With r2SCAN+rVV10, we obtain for Rh2O3(II)-type Fe2O3 a max. atomic spin moment m_s of 4.075 μB. When Fe2O3 (α, corundum, R-3c) is measured, the ordered moment is 5 μB (for Fe, approximate, neutron diffraction).